DFT results

## CrGeIrO6 (space group P42nm)
r2SCAN+U results
bulk modulus: 251 GPa

## HgSrLi2F8 (space group #2)
r2SCAN shifted to the HSE06 gap results
refractive index at 589 nm (at 49° from a): 1.43
refractive index at 589 nm (at 33° from b): 2.30
refractive index at 589 nm (at 40° from c): 3.53

## Zn4Ni3Mn (space group #71)
r2SCAN results
unscreened plasma energy of free electrons: 4.78 eV
least unscreened plasma energy over polarisations: 3.62 eV
lowest plasmon: 13.37 eV
plasmonic quality −ε1/ε2 at 633 nm: 0.52
sunlight absorbed by an opaque piece: 36 %
daylight through a 10 nm film: 27 %

## PtNb8 (space group #139)
r2SCAN results
energy of formation: -0.21 eV per atom

## Zr3K2Cl9 (space group #12)
r2SCAN+rVV10 results
nearest neighbours (Zr–Cl): 2.53 Å
nearest neighbours (K–Cl): 3.02 Å

## CsPaP2O8 (space group #147)
r2SCAN results
nearest neighbours (P–O): 1.48 Å
nearest neighbours (Pa–O): 2.17 Å
nearest neighbours (Cs–O): 3.29 Å

## Co3Cr3Te2O16 (space group Cm)
r2SCAN+U results
mean Bader charge (Co): 1.55 e
mean Bader charge (Cr): 1.99 e
mean Bader charge (Te): 3.38 e
mean Bader charge (O): -1.09 e

## Cr2GaScO6 (space group #146)
r2SCAN+U results
bulk over shear modulus: 2.09
longitudinal sound speed: 8.40 km/s
transverse sound speed: 4.54 km/s
mean sound speed: 5.06 km/s
Debye temperature: 696 K
minimum lattice thermal conductivity: 2.1 W/(m K)